InGaCl4 [Pnma] / hybrid DFT (HSE06) / calculated least direct gap 4.50 eV / calculated band gap with spin-orbit coupling 4.45 eV
YCoSi3 [I4mm] / DFT (r2SCAN) / interband ε2 (3 eV) 17 / interband ε2 (5 eV) 12
CrTa4Se4 [Pbam] / r²SCAN+rVV10 / states at the Fermi level 0.17 per eV per atom
Cs2PmTbO4 [P2/m] / DFT (r2SCAN) / hole mass (along c) 1.8 m_e / hole mass (normal to the bc plane) 2.4 m_e / hole mass (along b) 2.9 m_e
Cs2BaPb4 [Cmcm] / DFT (r2SCAN) / states at the Fermi level 0.26 per eV per atom
CsPaV2O7 [P4/mmm] / DFT (r2SCAN) / distance to the next valence band of its spin 0.11 eV
Ba2AgZn5 [Cmcm] / DFT (r2SCAN) / colour CIELAB (L*) 85 / colour CIELAB (a*) -2 / colour CIELAB (b*) 10 / colour CIELAB (C*) 10
NiAsO3 [P1] / r²SCAN+U / elastic constant (C44) 39.2 GPa / elastic constant (C55) 73.0 GPa / elastic constant (C66) 56.7 GPa / elastic constant (C14) 6.4 GPa / elastic constant (C15) 16.9 GPa / elastic constant (C16) -17.5 GPa
MgCo4P2 [P4_2/mnm] / DFT (r2SCAN) / energy of formation -0.38 eV per atom
Y3RhGa5 [P-62m] / DFT (r2SCAN) / states at the Fermi level per eV per atom of its element (Y 4d) 0.36 / states at the Fermi level per eV per atom of its element (Rh 4d) 0.27 / states at the Fermi level per eV per atom of its element (Ga 4s) 0.020 / states at the Fermi level per eV per atom of its element (Ga 4p) 0.20
Na4PbPd3O8 [C2/m] / DFT (r2SCAN) / electrons per atom (filled shells, Pb 6s) 1.0 / band centre from the valence band top (filled shells, Pb 6s) -7.58 eV / electrons per atom (filled shells, Pb 6p) 0.9 / band centre from the valence band top (filled shells, Pb 6p) -4.36 eV / electrons per atom (filled shells, Pd 4d) 8.3 / band centre from the valence band top (filled shells, Pd 4d) -2.65 eV
K2MgH4 [I4/mmm] / DFT (r2SCAN) / distance to the next valence band 0.19 eV